Simulation summary

| formula | symmetry | case | expt. | functional | remark | electron affinity χ [eV] |
|---|---|---|---|---|---|---|
| YInB2N4 | Cm | (010) surface, 7.2 Å film | - | PBE | - | 3.14 |
| SeTeW | P-3m1, #164 | sheet, 4 monolayers | - | SCAN | - | 3.46 |
| CaISbSr | P4/mmm, #123 | (110) surface plane, 16.5 Å slab | - | PBE+D4 | - | 3.18 |
| monteponite (CdO) | - | (001) surface plane, 11.9 Å slab | - | r2SCAN | - | 4.92 |
| SrF2 | - | (110) film, about 8 Å thick, with Ba for the outermost Sr | - | PBE | - | 0.77 |
| Ba2O4Sn | - | (001) film, ca. 13 Å thick | - | r2SCAN | - | 0.72 |
| MgO2Sn | P21/m, #11 | (010) surface plane, 3.5 Å slab | - | HSE06+D3(BJ) | - | 2.58 |
| As2GaIn2Sb | P3m1, #156 | (11-20) surface plane, 6.5 Å slab | - | PBE+D4 | - | 4.50 |
| In4TeSeS2 | Cm | sheet, 1 layer | - | LDA | doubtful | 4.37 |
| ordered In0.5Ga0.5Sb | P3m1, #156 | (11-20) surface plane, 6.7 Å slab | - | PBEsol | - | 4.46 |
| chalcopyrite MgSiAs2 | I-42d | (110) surface, 12.6 Å film | - | HSE06@PBE | - | 4.04 |
| InLiSe2 | Pna21, #33 | (010) surface plane, 4.3 Å slab | - | PBE0@PBE | - | 3.37 |
| β-Ge3N4 | P63/m, #176 | (0001) surface plane, 4.6 Å slab | - | HSE06@PBE | - | 5.36 |
| ordered Sc0.5In0.5N | - | (010) film, ca. 9 Å thick | - | HSE06 | - | 2.24 |
| ordered ZnSe0.2Te0.8 | I-4, #82 | (100) surface plane, 14.2 Å slab | - | HSE06@PBE | - | 3.70 |
| AlAs2Ga2Sb | Cm, #8 | (010) surface plane, 6.3 Å slab | - | PBE | - | 4.73 |
| LiGaO2 | P4/mmm | (110) surface, 6.4 Å film | - | r2SCAN | - | 4.84 |
| wurtzite TeZn | P63mc, #186 | (10-10) surface plane, 7.4 Å slab | TeZn (zincblende, F-43m): electron affinity 3.53 eV | PBE+D4 | - | 3.29 |
| C2/c FeO3Si clinopyroxene | - | (001) surface plane, 5.0 Å slab | - | PBE | - | 4.69 |
| AsCd | Pbca, #61 | (001) surface plane, 8.2 Å slab | - | HSE06@PBE | - | 3.74 |
| NaNbO3 | - | (10-11) film, about 9 Å thick, with Se for the outermost O | - | r2SCAN+D3(BJ)-ATM | - | 3.74 |
| ordered In0.2Ga0.8As | R3m, #160 | (11-20) surface plane, 6.1 Å slab | - | r2SCAN | - | 4.71 |
| ordered PbS0.5Se0.5 | P4/nmm, #129 | (100) surface plane, 4.3 Å slab | - | r2SCAN | - | 3.07 |
| HfS3 | P21/m | sheet, 3 layers | - | PBE0@PBE | - | 4.09 |